[PBEsol] tetragonal Pu-Pt-Ga compound Pu2Pt2Ga in P4/mbm (remark: not the ground state): atomic volume = 20 A^3/atom